Relaxed structures from a DFT study of a Ge vacancy near the interface of SiO2 on Si0.5Ge0.5(001) strained to Si

They can include metastable forms and reference structures, such as a clean host or a free molecule. Learned potentials proposed many of the starting structures, and made any amorphous part.

A periodic cell (Ge43H6O69Si89, charge +1, net moment 1 μB), relaxed in r2SCAN:
207
Lattice="10.8886 0 0 0 10.8886 0 0.5626 0.159 30.5215" pbc="T T T"
O 8.362 2.648 0.2
Si 3.788 9.191 0.509
Si 4.401 4.151 0.627
Si 1.282 1.241 0.659
Si 7.278 1.512 0.731
Si 7.264 7.27 0.699
Si 1.933 7.351 0.682
Si 9.393 3.79 0.831
Si 8.953 8.92 0.879
Si 2.832 5.441 1.851
Si 8.191 5.484 1.944
O 1.198 8.215 1.913
Si 2.831 10.878 1.883
Ge 5.708 2.764 2.024
Ge 5.485 8.232 1.951
Ge 0.08 2.64 2.141
Si 8.262 10.8 2.117
Ge 9.59 7.101 3.035
Si 1.618 9.314 3.138
Ge 4.162 1.398 3.303
Si 1.469 4.157 3.319
Ge 4.223 6.701 3.351
Si 6.776 9.586 3.449
Ge 9.64 1.226 3.523
Si 7.006 4.106 3.452
Ge 10.931 5.599 4.608
Si 2.802 2.778 4.717
Si 2.892 8.137 4.735
Si 8.205 8.181 4.708
Ge 0.154 10.575 4.698
Ge 5.464 0.051 4.845
Si 8.329 2.733 4.826
Ge 5.559 5.36 4.841
Ge 1.495 1.262 6.054
Si 9.664 4.147 6.113
Ge 1.495 6.804 6.13
Ge 6.935 1.393 6.209
Si 4.136 4.042 6.195
Ge 6.949 6.796 6.183
Si 9.562 9.443 6.168
Si 4.135 9.514 6.185
Ge 11.019 2.717 7.506
Ge 5.543 2.756 7.63
Si 2.805 5.404 7.578
Si 8.29 5.392 7.576
Ge 5.549 8.194 7.597
Ge 10.987 8.155 7.588
Si 2.793 10.841 7.581
Si 8.27 10.844 7.578
Ge 4.14 1.337 8.973
Ge 9.601 1.365 8.973
Si 1.506 4.029 8.967
Si 6.95 4.09 9.008
Ge 4.147 6.796 8.997
Ge 9.62 6.753 8.993
Si 1.458 9.519 8.991
Si 6.93 9.53 9
Si 2.849 2.729 10.411
Si 8.268 2.742 10.428
Ge 11.006 5.345 10.402
Ge 5.562 5.416 10.429
Si 2.806 8.197 10.412
Si 8.269 8.155 10.37
Ge 5.522 10.868 10.41
Ge 10.981 10.855 10.423
Ge 1.521 1.347 11.818
Ge 6.879 1.388 11.835
Si 4.186 4.063 11.826
Si 9.624 4.052 11.842
Ge 1.504 6.755 11.802
Ge 6.963 6.808 11.836
Si 9.565 9.483 11.777
Si 4.13 9.555 11.818
Ge 11.03 2.716 13.244
Si 2.881 5.405 13.232
Ge 10.93 8.109 13.179
Ge 5.544 8.235 13.187
Si 8.184 10.794 13.153
Ge 5.525 2.783 13.347
Si 8.305 5.406 13.259
Si 2.83 10.877 13.297
Ge 9.564 1.239 14.484
Si 1.431 9.433 14.539
Si 1.558 4.069 14.625
Ge 4.231 6.842 14.617
Si 6.981 4.142 14.721
Ge 9.604 6.775 14.732
Si 6.877 9.53 14.658
Ge 4.135 1.383 14.803
Si 10.896 10.709 15.85
Si 8.335 2.651 15.952
Si 2.775 8.165 15.972
Ge 11.098 5.383 16.068
Ge 5.785 5.704 16.118
Si 8.225 8.22 16.074
Si 2.986 2.989 16.204
Ge 5.581 10.878 16.175
O 1.031 0.878 16.568
Si 10.041 3.61 17.223
Si 7.281 1.162 17.422
Si 4.201 4.589 17.355
Si 1.794 6.573 17.393
Si 3.958 9.587 17.381
Si 9.402 9.738 17.361
Si 0.761 1.998 17.713
O 2.256 2.649 17.687
Ge 6.924 7.166 17.79
O 3.034 5.623 17.898
O 8.381 10.921 17.897
H 3.034 10.547 18.047
O 4.988 3.957 18.631
H 9.61 4.02 18.57
O 6.779 1.998 18.73
O 1.074 7.191 18.714
O 9.965 8.945 18.683
Si 5.338 8.551 18.925
O 11.178 1.222 19.049
Si 6.293 3.394 19.398
O 7.522 4.463 19.42
O 9.569 6.411 19.498
Si 10.61 7.666 19.458
Si 7.993 6.006 19.692
O 5.952 9.847 19.751
O 4.789 7.518 20.085
Si 10.914 1.252 20.644
O 5.824 3.12 20.902
O 11.024 8.156 20.941
O 9.329 1.2 21.027
O 0.672 2.619 21.176
Si 5.654 10.42 21.249
O 0.698 10.789 21.248
O 4.648 0.792 21.277
O 7.73 6.269 21.287
O 3.246 2.969 21.563
Si 4.588 7.677 21.695
Si 4.705 2.337 21.764
O 1.584 4.986 21.916
Si 10.933 9.456 21.905
O 7.044 10.92 21.882
O 3.06 7.273 22.031
Si 1.766 3.365 22.093
O 4.948 9.214 22.08
Si 8.6 0.285 22.164
O 9.359 9.741 22.186
O 5.546 6.705 22.552
Si 7.022 6.08 22.743
Si 2.329 6.082 22.845
O 6.934 4.529 23.215
O 5.208 2.478 23.298
O 0.805 9.174 23.293
O 8.758 1.009 23.597
O 1.472 2.858 23.599
O 3.453 5.228 23.642
O 7.776 6.888 23.929
O 1.347 6.708 23.959
Si 6.159 3.462 24.168
H 1.878 3.295 24.354
Si 0.691 8.088 24.48
O 10.047 7.793 24.816
O 7.175 2.543 25.026
Si 8.127 1.232 25.062
O 5.246 4.284 25.229
Si 3.876 5.131 25.188
Si 8.642 7.184 25.264
O 7.276 10.78 25.46
O 4.085 6.605 25.806
O 1.411 8.648 25.8
O 2.638 4.352 25.905
O 9.348 1.525 26.092
O 8.865 5.802 26.105
O 7.952 8.305 26.221
O 5.447 8.856 26.257
Si 6.921 9.534 26.442
H 2.816 10.623 26.536
O 0.769 2.766 26.919
Si 4.567 7.662 26.932
Si 2.146 9.412 27.017
Si 10.159 2.235 27.297
Si 2.048 3.696 27.263
Si 9.078 5.225 27.607
O 3.263 8.361 27.613
O 9.382 3.622 27.686
O 3.194 2.723 27.84
O 6.977 10.162 27.942
O 5.47 4.102 27.966
O 5.425 6.807 28.023
O 1.065 9.838 28.159
O 5.353 1.401 28.294
O 1.763 4.916 28.307
O 10.29 6.098 28.298
O 10.303 1.059 28.443
O 7.693 5.456 28.407
Si 4.636 2.828 28.54
Si 6.1 5.456 28.616
Si 6.133 0.159 28.995
Si 0.678 5.696 29.236
Si 10.985 10.645 29.175
O 5.069 10.046 29.713
H 7.52 7.383 29.777
O 9.978 9.543 29.869
O 7.183 0.843 30.016
H 2.357 2.246 30.099
O 4.422 3.146 30.12
O 1.395 6.939 30.058
O 10.964 4.59 30.246
O 5.784 5.396 30.218
O 0.898 0.267 30.478

A periodic cell (Ge43H6O69Si89, charge -1, net moment 1 μB), relaxed in r2SCAN:
207
Lattice="10.8886 0 0 0 10.8886 0 0.5626 0.159 30.5215" pbc="T T T"
O 2.623 8.121 0.005
O 8.413 2.663 0.264
Si 1.301 7.133 0.27
O 10.872 8.1 0.545
Si 9.368 8.852 0.546
Si 3.786 9.191 0.583
Si 4.311 4.25 0.663
Si 1.345 1.042 0.766
Si 7.352 1.486 0.773
Si 7.587 7.243 0.752
Si 9.509 3.763 0.866
Si 2.614 5.534 1.848
Ge 5.63 8.168 1.842
Ge 5.696 2.771 2.026
Si 8.486 10.672 2.021
Ge 0.188 2.579 2.148
Si 8.48 5.511 2.091
Si 2.643 10.563 2.13
Ge 4.143 1.275 3.284
Ge 4.182 6.762 3.275
Si 1.528 4.084 3.398
Si 7.061 4.131 3.44
Ge 9.977 7.038 3.391
Si 6.937 9.511 3.377
Ge 9.682 1.198 3.527
Si 1.26 9.149 3.468
Si 2.89 2.712 4.748
Si 8.345 2.704 4.814
Ge 0.152 5.405 4.84
Ge 5.553 5.387 4.779
Si 2.874 8.113 4.788
Si 8.326 8.155 4.759
Ge 5.555 10.848 4.777
Ge 0.158 10.694 4.91
Ge 1.55 1.316 6.181
Ge 6.973 1.333 6.198
Si 4.205 4.028 6.201
Si 9.668 4.034 6.224
Ge 1.602 6.724 6.247
Ge 6.977 6.785 6.176
Si 4.188 9.479 6.184
Si 9.583 9.451 6.278
Ge 0.167 2.697 7.624
Ge 5.606 2.725 7.617
Si 8.297 5.368 7.588
Ge 0.157 8.124 7.615
Ge 5.593 8.174 7.607
Si 2.863 10.819 7.596
Si 8.28 10.831 7.644
Si 2.895 5.344 7.656
Ge 4.192 1.327 8.992
Ge 9.636 1.325 9.045
Si 1.55 4.018 9.046
Si 6.989 4.059 9.035
Ge 9.651 6.73 9.007
Ge 4.22 6.772 9.043
Si 1.52 9.493 9.015
Si 6.947 9.507 9.048
Si 2.896 2.701 10.439
Ge 11.036 5.346 10.432
Si 8.309 8.134 10.382
Si 2.86 8.177 10.429
Ge 11.033 10.812 10.45
Ge 5.551 10.859 10.436
Si 8.312 2.729 10.457
Ge 5.615 5.386 10.457
Ge 1.565 1.32 11.845
Ge 1.542 6.751 11.825
Si 4.167 9.543 11.845
Si 9.604 9.455 11.799
Ge 6.917 1.375 11.859
Si 4.226 4.045 11.853
Si 9.666 4.042 11.873
Ge 7.014 6.785 11.859
Si 2.915 5.391 13.24
Ge 10.967 8.096 13.197
Ge 5.591 8.223 13.189
Si 8.226 10.78 13.16
Ge 11.077 2.703 13.252
Si 8.348 5.393 13.281
Si 2.867 10.859 13.319
Ge 5.565 2.772 13.362
Ge 9.607 1.227 14.491
Si 1.596 4.059 14.642
Ge 4.269 6.833 14.617
Si 1.459 9.421 14.556
Si 7.019 4.13 14.735
Si 6.915 9.522 14.664
Ge 4.174 1.377 14.817
Ge 9.645 6.766 14.751
Si 10.934 10.705 15.857
Si 8.374 2.64 15.953
Si 2.807 8.149 15.969
Ge 11.135 5.377 16.08
Ge 5.821 5.699 16.119
Si 8.265 8.22 16.077
Si 3.026 2.983 16.211
Ge 5.622 10.874 16.179
O 1.074 0.868 16.584
Si 10.075 3.605 17.227
Si 7.322 1.158 17.424
Si 4.238 4.588 17.355
Si 1.834 6.563 17.396
Si 3.982 9.586 17.362
Si 9.437 9.739 17.361
Si 0.798 2.003 17.706
O 2.296 2.646 17.703
Ge 6.948 7.177 17.785
O 3.072 5.616 17.917
O 8.415 10.917 17.92
H 3.063 10.538 18.049
O 5.027 3.961 18.639
H 9.641 3.996 18.581
O 6.833 2.01 18.735
O 1.115 7.188 18.723
O 10.003 8.949 18.69
Si 5.35 8.558 18.902
O 11.208 1.233 19.048
Si 6.338 3.404 19.393
Si 10.646 7.665 19.449
O 7.556 4.484 19.451
O 9.603 6.413 19.5
Si 8.016 6.038 19.681
O 5.941 9.864 19.738
O 4.789 7.535 20.071
Si 10.927 1.268 20.633
O 5.863 3.118 20.897
O 11.056 8.156 20.937
O 9.339 1.214 21.01
O 0.68 2.632 21.182
Si 5.646 10.437 21.23
O 0.708 10.804 21.241
O 4.647 0.815 21.289
O 7.75 6.348 21.273
O 3.264 3.006 21.515
Si 4.718 2.369 21.746
Si 4.582 7.699 21.674
O 1.589 5.004 21.905
Si 10.941 9.465 21.881
O 7.044 10.929 21.85
O 3.051 7.303 22.013
Si 8.601 0.285 22.128
Si 1.789 3.385 22.074
O 4.938 9.235 22.067
O 9.36 9.742 22.137
O 5.542 6.727 22.528
Si 7.033 6.141 22.721
Si 2.327 6.109 22.83
O 6.979 4.577 23.157
O 5.201 2.551 23.283
O 0.802 9.201 23.277
O 8.743 0.989 23.567
O 1.534 2.867 23.581
O 3.469 5.273 23.616
O 1.329 6.729 23.934
O 7.741 6.963 23.927
Si 6.191 3.528 24.12
H 1.949 3.299 24.335
Si 0.676 8.111 24.459
O 10.026 7.833 24.778
Si 8.119 1.267 25.027
O 7.199 2.596 24.961
O 5.32 4.388 25.18
Si 3.915 5.174 25.158
Si 8.613 7.266 25.264
O 7.241 10.859 25.486
O 2.721 4.319 25.843
O 4.064 6.644 25.792
O 1.395 8.67 25.772
O 9.364 1.573 26.006
O 8.821 5.893 26.104
O 7.961 8.412 26.216
O 5.447 8.879 26.183
H 2.862 10.653 26.34
Si 6.883 9.603 26.459
O 0.76 2.846 26.742
Si 4.562 7.713 26.903
Si 2.172 9.499 26.924
Si 10.166 2.334 27.184
Si 2.052 3.709 27.186
O 3.267 8.45 27.545
O 9.358 3.686 27.576
Si 9.033 5.28 27.598
O 3.135 2.715 27.843
O 5.347 4.191 27.951
O 5.419 6.881 28.002
O 1.121 10.021 28.037
O 6.838 10.196 27.966
O 1.735 4.948 28.176
O 10.341 1.219 28.348
O 10.252 6.11 28.311
O 5.344 1.5 28.356
O 7.624 5.444 28.367
Si 4.566 2.899 28.571
Si 6.037 5.509 28.628
Si 10.985 10.784 29.042
Si 6.093 0.239 29.07
Si 0.697 5.689 29.205
O 9.864 9.724 29.559
O 4.991 10.219 29.847
H 7.829 7.134 29.858
O 7.229 0.88 30.015
O 4.328 3.272 30.123
O 10.999 4.512 30.165
O 5.72 5.468 30.221
H 2.724 1.891 30.292
O 0.833 0.33 30.4

A periodic cell (Ge43H6O69Si89, charge -1, net moment 1 μB), relaxed in r2SCAN:
207
Lattice="10.8886 0 0 0 10.8886 0 0.5626 0.159 30.5215" pbc="T T T"
O 8.385 2.697 0.244
Si 3.855 9.183 0.544
Si 1.305 1.2 0.673
Si 4.405 4.171 0.667
Si 7.413 7.314 0.747
Si 1.972 7.356 0.695
Si 9.061 9.024 0.711
Si 7.291 1.559 0.767
Si 9.436 3.823 0.885
Si 2.826 5.435 1.889
O 1.255 8.248 1.887
Si 2.852 10.847 1.911
Si 8.322 5.538 2.048
Ge 5.556 8.194 1.958
Ge 5.726 2.794 2.06
Si 8.263 10.774 2.075
Ge 0.11 2.61 2.152
Ge 9.78 7.077 3.216
Si 1.615 9.29 3.169
Ge 4.194 1.374 3.321
Si 1.486 4.114 3.372
Ge 4.252 6.688 3.368
Ge 9.635 1.189 3.507
Si 7.059 4.126 3.471
Si 6.84 9.537 3.47
Si 2.831 2.737 4.738
Ge 10.931 5.483 4.716
Si 2.894 8.096 4.747
Si 8.239 8.108 4.746
Ge 0.142 10.55 4.7
Si 8.348 2.701 4.829
Ge 5.497 10.885 4.844
Ge 5.583 5.34 4.86
Ge 1.502 1.224 6.069
Ge 6.955 1.358 6.215
Si 4.16 4.013 6.217
Si 9.678 4.057 6.189
Ge 1.52 6.745 6.165
Ge 6.952 6.781 6.228
Si 9.57 9.407 6.194
Si 4.144 9.475 6.198
Ge 0.146 2.649 7.549
Ge 5.57 2.723 7.634
Si 2.832 5.369 7.603
Si 8.296 5.355 7.59
Ge 11.01 8.124 7.591
Ge 5.544 8.162 7.62
Si 2.805 10.806 7.579
Si 8.286 10.813 7.589
Ge 4.154 1.306 8.978
Ge 9.613 1.313 9.013
Si 1.523 3.991 8.986
Si 6.965 4.059 9.032
Ge 9.636 6.722 9
Ge 4.158 6.765 9.033
Si 1.475 9.486 9.007
Si 6.939 9.502 9.013
Si 2.87 2.699 10.413
Si 8.287 2.715 10.438
Ge 11.019 5.317 10.402
Ge 5.579 5.386 10.441
Si 8.287 8.128 10.367
Si 2.818 8.173 10.424
Ge 5.535 10.843 10.411
Ge 10.999 10.811 10.44
Ge 1.539 1.32 11.826
Ge 6.893 1.363 11.842
Si 4.2 4.036 11.837
Ge 1.513 6.731 11.81
Ge 6.983 6.784 11.843
Si 9.577 9.449 11.79
Si 4.147 9.533 11.827
Si 9.642 4.03 11.854
Ge 11.053 2.699 13.24
Si 2.895 5.384 13.229
Ge 10.943 8.083 13.183
Ge 5.566 8.218 13.181
Si 8.2 10.772 13.152
Ge 5.543 2.763 13.347
Si 8.323 5.387 13.261
Si 2.847 10.856 13.298
Ge 9.585 1.221 14.481
Si 1.442 9.413 14.54
Si 1.574 4.055 14.631
Ge 4.249 6.825 14.611
Si 6.998 4.124 14.721
Ge 9.62 6.758 14.739
Si 6.891 9.516 14.659
Ge 4.152 1.368 14.804
Si 10.916 10.696 15.844
Si 8.354 2.636 15.943
Si 2.792 8.147 15.966
Ge 11.116 5.373 16.072
Ge 5.803 5.692 16.114
Si 8.245 8.212 16.068
Si 3.01 2.98 16.195
Ge 5.6 10.869 16.175
O 1.055 0.853 16.58
Si 10.058 3.596 17.216
Si 4.221 4.581 17.349
Si 7.302 1.155 17.417
Si 1.815 6.559 17.39
Si 3.97 9.579 17.37
Si 9.418 9.732 17.35
Si 0.785 1.996 17.697
O 2.281 2.64 17.687
Ge 6.935 7.17 17.781
O 3.053 5.61 17.909
O 8.4 10.914 17.907
H 3.048 10.53 18.054
O 5.007 3.952 18.636
H 9.628 3.987 18.572
O 6.813 2.001 18.733
O 1.102 7.186 18.72
O 9.987 8.946 18.681
Si 5.351 8.557 18.912
O 11.209 1.241 19.051
Si 6.321 3.399 19.389
O 7.543 4.475 19.434
Si 10.633 7.666 19.446
O 9.592 6.41 19.497
Si 8.007 6.027 19.677
O 5.955 9.859 19.749
O 4.805 7.532 20.087
Si 10.938 1.267 20.637
O 5.858 3.123 20.9
O 11.04 8.162 20.934
O 9.351 1.214 21.015
O 0.693 2.626 21.198
Si 5.67 10.432 21.243
O 0.72 10.8 21.237
O 4.669 0.808 21.3
O 7.75 6.316 21.274
O 3.272 2.987 21.552
Si 4.604 7.696 21.691
Si 4.732 2.36 21.764
O 1.612 5 21.911
Si 10.955 9.467 21.888
O 7.067 10.927 21.869
O 3.073 7.298 22.029
Si 1.797 3.381 22.095
O 4.964 9.232 22.083
Si 8.62 0.301 22.151
O 9.383 9.76 22.181
O 5.562 6.726 22.55
Si 7.049 6.123 22.731
Si 2.345 6.104 22.84
O 6.977 4.566 23.186
O 5.224 2.533 23.299
O 0.84 9.194 23.27
O 8.771 1.039 23.575
O 1.523 2.884 23.607
O 3.478 5.269 23.64
O 1.34 6.721 23.937
O 7.788 6.937 23.923
Si 6.192 3.517 24.152
H 1.92 3.331 24.361
Si 0.709 8.113 24.461
O 10.057 7.853 24.783
Si 8.152 1.282 25.046
O 7.205 2.594 25.002
O 5.305 4.368 25.208
Si 3.926 5.202 25.184
Si 8.655 7.252 25.259
O 7.295 10.841 25.454
O 4.128 6.685 25.776
O 1.447 8.66 25.77
O 2.708 4.421 25.912
O 9.387 1.598 26.043
O 8.887 5.884 26.107
O 7.977 8.383 26.205
O 5.476 8.912 26.273
Si 6.943 9.606 26.459
H 2.849 10.649 26.45
O 0.786 2.891 26.807
Si 4.588 7.718 26.94
Si 2.164 9.464 26.977
Si 10.196 2.343 27.234
Si 2.067 3.773 27.253
O 9.392 3.701 27.634
Si 9.078 5.299 27.614
O 3.274 8.421 27.594
O 3.173 2.772 27.855
O 6.997 10.247 27.942
O 5.442 4.139 27.969
O 5.413 6.84 28.03
O 1.063 9.934 28.065
O 5.318 1.426 28.298
O 1.751 4.984 28.283
O 10.282 6.154 28.328
O 10.389 1.212 28.384
O 7.67 5.489 28.372
Si 4.62 2.86 28.564
Si 6.084 5.484 28.637
Si 6.148 0.219 29.023
Si 10.981 10.747 29.091
Si 0.679 5.736 29.262
O 9.83 9.75 29.646
O 5.127 10.072 29.743
H 7.617 7.295 29.846
O 7.189 0.96 29.999
H 2.412 2.214 30.137
O 4.428 3.175 30.139
O 1.426 6.968 30.052
O 10.98 4.605 30.245
O 5.778 5.413 30.229
O 0.919 0.269 30.411

A periodic cell (Ge43H6O69Si89, charge -2), relaxed in r2SCAN:
207
Lattice="10.8886 0 0 0 10.8886 0 0.5626 0.159 30.5215" pbc="T T T"
O 8.435 2.602 0.231
H 2.148 2.802 0.485
Si 3.666 9.473 0.556
Si 4.447 4.077 0.711
Si 7.479 1.357 0.77
Si 1.43 1.573 0.833
Si 7.479 7.511 0.77
Si 9.359 3.846 0.852
Si 2.697 5.338 1.767
Ge 5.402 8.192 1.789
Si 8.141 5.546 1.933
Si 10.482 8.762 1.994
Si 2.735 0.1 2.086
Ge 5.846 2.668 2.077
Si 8.592 10.512 2.063
Ge 10.839 2.687 2.256
Ge 4.062 6.714 3.22
Ge 9.651 6.857 3.272
Si 6.834 9.492 3.306
Ge 4.232 1.409 3.416
Si 1.554 4.064 3.38
Si 1.363 9.568 3.393
Si 7.003 4.168 3.496
Ge 9.482 1.26 3.588
Ge 0.154 5.453 4.743
Si 2.804 8.174 4.676
Si 8.214 8.155 4.723
Si 2.851 2.762 4.825
Ge 5.477 5.465 4.784
Ge 5.58 10.861 4.816
Si 8.275 2.797 4.906
Ge 0.1 10.864 4.939
Si 4.136 9.496 6.147
Si 4.157 4.111 6.229
Si 9.671 4.121 6.22
Ge 1.519 6.834 6.182
Ge 6.93 6.8 6.202
Si 9.536 9.485 6.205
Ge 1.534 1.373 6.256
Ge 6.92 1.395 6.254
Ge 0.142 2.775 7.646
Ge 5.537 2.782 7.647
Si 2.823 5.445 7.624
Si 8.279 5.413 7.603
Ge 5.541 8.21 7.599
Ge 10.975 8.183 7.597
Si 2.832 10.822 7.608
Si 8.254 10.861 7.628
Ge 4.144 1.355 9.003
Ge 9.61 1.36 9.032
Si 6.96 4.093 9.039
Ge 4.171 6.818 9.042
Ge 9.613 6.78 9.018
Si 1.476 9.514 9.018
Si 6.91 9.546 9.034
Si 1.521 4.098 9.051
Si 2.858 2.748 10.436
Ge 5.577 5.422 10.449
Ge 11.001 5.397 10.445
Si 2.819 8.209 10.44
Si 8.266 8.178 10.383
Ge 11.001 10.85 10.447
Ge 5.524 10.897 10.437
Si 8.28 2.754 10.455
Ge 1.531 1.359 11.841
Ge 1.514 6.783 11.843
Si 9.571 9.491 11.8
Si 4.137 9.577 11.842
Ge 6.894 1.402 11.865
Si 4.2 4.075 11.853
Si 9.634 4.071 11.869
Ge 6.978 6.817 11.856
Si 2.887 5.413 13.244
Ge 10.933 8.127 13.202
Ge 5.558 8.252 13.187
Si 8.202 10.81 13.173
Ge 11.04 2.731 13.252
Si 8.314 5.417 13.277
Si 2.836 10.893 13.313
Ge 5.541 2.798 13.363
Ge 9.587 1.251 14.508
Si 1.567 4.075 14.64
Ge 4.245 6.855 14.614
Si 1.431 9.452 14.554
Si 6.999 4.148 14.738
Si 6.888 9.54 14.665
Ge 4.151 1.396 14.813
Ge 9.617 6.78 14.751
Si 10.912 10.722 15.872
Si 8.351 2.659 15.971
Si 2.78 8.171 15.96
Ge 11.105 5.382 16.085
Ge 5.798 5.715 16.112
Si 8.238 8.232 16.077
Si 3.004 3.001 16.198
Ge 5.595 10.89 16.178
O 1.056 0.86 16.627
Si 10.062 3.602 17.251
Si 4.215 4.603 17.34
Si 7.295 1.164 17.427
Si 1.812 6.576 17.378
Si 3.959 9.596 17.36
Si 9.41 9.745 17.365
Si 0.8 2.009 17.738
O 2.29 2.665 17.7
Ge 6.925 7.178 17.779
O 3.051 5.633 17.905
O 8.393 10.927 17.927
H 3.05 10.541 18.068
O 4.994 3.965 18.626
H 9.637 3.994 18.608
O 6.791 2.002 18.744
O 1.097 7.2 18.706
O 9.977 8.954 18.698
Si 5.322 8.546 18.888
O 0.386 1.257 19.11
Si 6.298 3.403 19.387
O 7.523 4.475 19.433
Si 10.624 7.656 19.434
O 9.585 6.399 19.46
Si 7.999 6.027 19.662
O 5.926 9.837 19.738
O 4.743 7.52 20.046
Si 10.942 1.223 20.683
O 5.818 3.123 20.89
O 11.04 8.107 20.931
O 9.338 1.145 20.977
Si 5.635 10.397 21.234
O 4.651 0.786 21.298
O 0.666 2.562 21.323
O 7.766 6.32 21.26
O 0.699 10.74 21.279
O 3.254 2.946 21.608
Si 4.568 7.653 21.654
Si 4.727 2.334 21.775
Si 10.918 9.395 21.898
O 7.037 10.882 21.852
O 1.583 4.938 22.038
O 3.056 7.219 22.022
Si 8.598 0.228 22.106
O 4.92 9.19 22.06
O 9.334 9.674 22.123
Si 1.789 3.318 22.199
O 5.541 6.668 22.472
Si 7.037 6.115 22.704
Si 2.387 6.044 22.912
O 7.009 4.556 23.165
O 5.282 2.488 23.288
O 0.749 9.102 23.302
O 8.787 0.951 23.524
O 1.567 2.797 23.708
O 3.54 5.197 23.665
O 7.709 6.993 23.888
Si 6.26 3.476 24.131
O 1.479 6.71 24.057
H 1.957 3.251 24.463
Si 0.68 8.036 24.516
O 10.068 7.568 24.771
O 7.296 2.551 24.948
Si 8.213 1.217 25.007
O 5.376 4.288 25.208
Si 3.995 5.115 25.214
Si 8.597 7.159 25.242
H 3.248 10.273 25.54
O 7.357 10.803 25.479
O 4.204 6.599 25.788
O 1.284 8.711 25.838
O 9.498 1.498 25.936
O 2.783 4.332 25.944
O 8.609 5.721 25.997
O 5.607 8.798 26.144
O 8.099 8.362 26.22
Si 7.012 9.55 26.463
Si 2.448 9.593 26.564
O 0.791 2.903 26.786
Si 4.673 7.692 26.89
Si 10.228 2.263 27.162
Si 2.086 3.738 27.289
O 3.374 8.524 27.39
O 9.273 3.533 27.519
Si 8.923 5.124 27.487
O 1.809 10.731 27.512
O 5.293 4.226 27.931
O 3.152 2.731 27.955
O 10.179 5.986 28.033
O 6.924 10.151 27.962
O 5.443 6.887 28.066
O 5.472 1.493 28.164
O 10.485 1.1 28.272
O 1.706 4.965 28.266
O 7.607 5.354 28.373
Si 4.659 2.85 28.543
Si 6.03 5.486 28.674
Si 0.856 0.183 28.791
Si 6.16 0.264 29.005
Si 11.388 5.7 29.09
O 11.37 9.626 29.418
O 1.021 7.084 29.716
O 4.999 10.339 29.787
O 1.607 1.055 29.901
H 7.74 7.306 29.869
O 7.278 0.881 29.983
O 4.656 3.027 30.134
O 10.816 4.628 30.142
O 5.751 5.368 30.255
Si 1.236 8.548 30.425
O 2.863 8.869 30.485
